Calculated properties

V_O + H near the interface of a-Al2O3 on a-InGaZn4O7, at a depth of 2.2 Å in amorphous InGaZn4O7 from interface 1
functional: HISS
remark: one site in one model; a metastable level in HSE06; the passivant doesn't stay bonded at the defect; the same calculation in HSE06 missed its lab check
thermodynamic transition level ε(+2/+1) relative to the valence band maximum of amorphous InGaZn4O7: 2.05 eV

near-interface oxygen vacancy in a-HfO2/a-InGaZn4O7, site in the amorphous InGaZn4O7 film, 2.0 Å off interface 2, bonds to 1 gallium, 1 indium and 2 zinc
functional: DFT-HSE06
remark: one site in one model; one charge is only metastable; the glass itself may hold the carrier; the defect moves or rebonds away from this site; includes a wider rearrangement of the stack; a lower structure may be missing; this method missed its lab check
thermodynamic transition level ε(+2/0) relative to the valence band maximum of amorphous InGaZn4O7: 2.81 eV
trap level (+2/0) below EC of a-InGaZn4O7: -0.34 eV
thermodynamic transition level ε(+2/0) relative to the valence band maximum of amorphous HfO2: 2.83 eV
trap level (+2/0) below EC of a-HfO2: 2.72 eV